First-principles data

ordered Hg0.5Zn0.5C2N2S2 [P1], neutral V_N, calculated in a cell of 28 atoms / PBEsol (remark: doubtful: it relaxed to a cell whose proportions differ from the given one's by over 8%) / M_tot per cell: 1 μ_B / maximum local spin moment: 0.244 μ_B
KCrC4H4O10 [C2/m], neutral V_O (site 1 of 3), calculated in a cell of 40 atoms / r2SCAN / M_tot per cell: 6 μ_B / maximum local spin moment: 2.545 μ_B